formula  symmetry  system  theory  volume [Å³ per atom]
Mn₄WN₅ (manganese tungsten nitride)  I-4  -  DFT (r2SCAN)  12.1
Sr₂Lu₂O₅ (strontium lutetium oxide)  P2₁/m  -  DFT (r2SCAN)  14.8
Ti3Te2  I4/mmm  -  DFT (r2SCAN)  22.9
RbLiCl2  P3121  -  DFT (r2SCAN)  29.4
La3As4  P-1  -  r2SCAN+rVV10  28.7
Fe₂MoO₆ (iron molybdenum oxide)  R3m  -  hybrid DFT (HSE06)  13.7
NiInO3  P21/c  -  r2SCAN+U  10.2
CoScVS₄ (cobalt scandium vanadium sulfide)  Imma  -  r2SCAN+rVV10  18.7
MgFe₄V₂O₁₂ (magnesium iron vanadium oxide)  Cm  -  r2SCAN+U  12.1
Mn5Te8  F-43m  -  DFT (r2SCAN)  28.4
Ba₅CAs₂  P1  -  DFT (r2SCAN)  39.7
ZrFeCo4Al2  P4/mmm  -  DFT (r2SCAN)  12.6
Co₃Ag₃Sb₄ (cobalt silver antimonide)  P1  -  r2SCAN+rVV10  17.9
BaSrTiF6  P21  -  r2SCAN+U  16.2
Ti₇Ru₁₀Si₃ (titanium ruthenium silicide)  R-3m  no spin  DFT (r2SCAN)  13.7
Sc9Ti16N30  C2/m  -  DFT (r2SCAN)  10.9